First-principles data

Ba2TiO4 [I4/mmm], holes; HSE06 + SOC; Seebeck coefficient S at room temperature and doping concentration 1e+18 cm⁻³ 653 uV/K; Seebeck coefficient S at room temperature and doping concentration 1e+19 cm⁻³ 455 uV/K; Seebeck coefficient S at room temperature and doping concentration 1e+20 cm⁻³ 261 uV/K; Seebeck coefficient S at room temperature and doping concentration 1e+21 cm⁻³ 100 uV/K
Cu2MgGeTe4 [No. 121], n-type conduction; HSE06 + SOC; Seebeck coefficient S at room temperature and doping concentration 1e+18 cm⁻³ -414 uV/K; Seebeck coefficient S at room temperature and doping concentration 1e+19 cm⁻³ -223 uV/K; Seebeck coefficient S at room temperature and doping concentration 1e+20 cm⁻³ -79 uV/K; Seebeck coefficient S at room temperature and doping concentration 1e+21 cm⁻³ -33 uV/K
Ba4Nb2TeO12 [R3m], electrons; HSE06 + SOC; Seebeck coefficient S at room temperature and doping concentration 1e+18 cm⁻³ -586 uV/K; Seebeck coefficient S at room temperature and doping concentration 1e+19 cm⁻³ -390 uV/K; Seebeck coefficient S at room temperature and doping concentration 1e+20 cm⁻³ -214 uV/K; Seebeck coefficient S at room temperature and doping concentration 1e+21 cm⁻³ -128 uV/K
CsK2Sb [Fm-3m], holes; r2SCAN + SOC; Seebeck coefficient S at room temperature and doping concentration 1e+18 cm⁻³ 660 uV/K; Seebeck coefficient S at room temperature and doping concentration 1e+19 cm⁻³ 463 uV/K; Seebeck coefficient S at room temperature and doping concentration 1e+20 cm⁻³ 269 uV/K; Seebeck coefficient S at room temperature and doping concentration 1e+21 cm⁻³ 92 uV/K
barium titanium selenide [No. 194], p-type conduction; HSE06 + SOC; Seebeck coefficient S at room temperature and doping concentration 1e+18 cm⁻³ -55 uV/K; Seebeck coefficient S at room temperature and doping concentration 1e+19 cm⁻³ -30 uV/K; Seebeck coefficient S at room temperature and doping concentration 1e+20 cm⁻³ 106 uV/K; Seebeck coefficient S at room temperature and doping concentration 1e+21 cm⁻³ 46 uV/K
C6H16N2O10Te2V2 [P-1], holes; HSE06 + SOC; Seebeck coefficient S at room temperature and doping concentration 1e+18 cm⁻³ 622 uV/K; Seebeck coefficient S at room temperature and doping concentration 1e+19 cm⁻³ 424 uV/K; Seebeck coefficient S at room temperature and doping concentration 1e+20 cm⁻³ 229 uV/K; Seebeck coefficient S at room temperature and doping concentration 1e+21 cm⁻³ 55 uV/K
Hg3AsS4Cl [No. 186], n-type conduction; r2SCAN + SOC; Seebeck coefficient S at room temperature and doping concentration 1e+18 cm⁻³ -434 uV/K; Seebeck coefficient S at room temperature and doping concentration 1e+19 cm⁻³ -239 uV/K; Seebeck coefficient S at room temperature and doping concentration 1e+20 cm⁻³ -73 uV/K
Na4Ti5O12 [C2/m], holes; HSE06 + SOC; Seebeck coefficient S at room temperature and doping concentration 1e+18 cm⁻³ 713 uV/K; Seebeck coefficient S at room temperature and doping concentration 1e+19 cm⁻³ 515 uV/K; Seebeck coefficient S at room temperature and doping concentration 1e+20 cm⁻³ 316 uV/K; Seebeck coefficient S at room temperature and doping concentration 1e+21 cm⁻³ 117 uV/K